DFT results

crystal & space group & case & functional & work function [eV] \\
\hline
(10$\bar{1}$1) C14 Laves phase Mg$_2$Ba surface & - & Ba-terminated, with Ba and 2 Mg beneath & r2SCAN & 2.12 \\
V3Mo3Sb2 & R32 & (01-12) surface, ending in Sb over VMo & r2SCAN & 4.42 \\
(100) A-site-ordered Mn$_2$LaBaO$_6$ surface & - & BaLaO$_2$-terminated, with Mn$_2$O$_4$ beneath & r2SCAN & 1.82 \\
(001) CuFe$_2$Ge$_2$ surface & #51 & Ge-terminated, with Fe beneath & r2SCAN & 4.89 \\
(103) CuMnLaGe$_2$ surface & #119 & Cu-terminated, with Ge beneath & r2SCAN & 3.84 \\
molybdenum monophosphide (MoP) & #109 & (101) facet, terminated by a half-occupied layer of P, with Mo beneath & r2SCAN & 4.79 \\
(0001) Re$_2$Nd surface & #194 & terminated by a half-occupied layer of Re, with Nd beneath & r2SCAN & 2.48 \\
(110) Cr$_4$La$_3$SrO$_{12}$ surface & #8 & terminated by 2 O, with O, SrLaCr$_2$, O, 2 O, 2 O and O beneath & r2SCAN & 4.77 \\
(011) Zr$_6$O$_2$N surface & #58 & Zr$_2$O-terminated, with Zr$_2$N beneath & r2SCAN & 3.01 \\
(100) Ga$_2$Mn$_6$C surface & #123 & Mn$_4$C-terminated, with Mn$_2$Ga$_2$ beneath & r2SCAN & 4.45 \\
(100) L12 Al$_3$Lu surface & - & terminated by 2 Al, with LuAl beneath & r2SCAN & 4.39 \\
(011) Y$_4$CN surface & #74 & C-terminated, with 3 Y beneath & r2SCAN & 4.10 \\
Fe5Si3 & Im-3m & (100) surface, ending in FeSi3 over 4 Fe & r2SCAN & 4.43 \\
chromium(III) nitride (CrN) & #187 & (10$\bar{1}$0) facet, N-terminated, with Cr beneath & r2SCAN & 6.08 \\
YAgSb2 & P4/nmm & (001) surface, ending in half a plane of Sb over Y & r2SCAN & 4.82 \\
ZrIr & Cmcm & (021) surface, ending in ZrIr over Zr & r2SCAN & 3.65 \\
(110) Ni$_7$Zr$_2$ surface & #12 & terminated by a half-occupied layer of Ni, with Zr, Ni and Ni beneath & r2SCAN & 3.38 \\
(110) Cu$_3$AsO$_4$ surface & #215 & O-terminated, with 2 Cu beneath & r2SCAN & 5.81 \\
(011) Ni$_2$Co surface & #71 & terminated by a half-occupied layer of Co, with Ni beneath & r2SCAN & 4.50 \\
YbFe2Ge2 & I4/mmm & (101) surface, ending in Fe over Ge & r2SCAN & 4.48 \\
(010) SnAg$_3$P$_7$ surface & #11 & terminated by a half-occupied layer of AgSnP, with Ag beneath & r2SCAN & 4.68 \\
Ni3Pt & P4/mmm & (001) surface, ending in Pt over Ni & r2SCAN & 5.55 \\
(001) Sc$_5$AsSe$_4$ surface & #71 & ScSe-terminated, with ScSe beneath & r2SCAN & 3.08 \\
(001) CrB-type YGe surface & - & YGe-terminated, with YGe beneath & r2SCAN & 3.17 \\
(100) Al$_{22}$Mo$_5$ surface & #43 & terminated by MoAl$_2$ (out of MoAl$_5$), with Al (out of MoAl$_2$), Al (out of MoAl$_5$), a half-occupied layer of Al, Al, Mo (out of MoAl), Al, Al (out of MoAl), a half-occupied layer of Al, MoAl$_4$ (out of MoAl$_5$), MoAl (out of MoAl$_2$), 3 Al (out of MoAl$_5$) and 2 Al beneath & r2SCAN & 4.23 \\
(10$\bar{1}$0) Ho$_5$Sb$_3$ surface & #193 & Sb-terminated, with Ho beneath & r2SCAN+rVV10 & 3.93 \\
(01$\bar{1}$5) Ru$_3$Hf$_2$Sb$_2$ surface & #160 & Sb-terminated, with Ru beneath & r2SCAN & 4.23 \\
(001) Ga$_2$Rh$_4$La$_3$Si$_2$ surface & #71 & Ga-terminated, with Rh beneath & r2SCAN & 3.94 \\
(10$\bar{1}$1) Al$_3$RuZr$_2$ surface & #194 & terminated by a half-occupied layer of Ru, with 2 Al beneath & r2SCAN & 4.03 \\
(101) Rh$_2$NdP$_2$ surface & #129 & terminated by a half-occupied layer of Nd, with RhP beneath & r2SCAN & 2.97 \\
(001) ReMgSr$_2$O$_6$ surface & #12 & terminated by a half-occupied layer of Mg, with O beneath & r2SCAN & 2.47 \\
(001) Cr$_3$Ba$_2$As$_2$O$_2$ surface & #139 & terminated by a half-occupied layer of Ba, with CrO$_2$ beneath & r2SCAN & 1.15 \\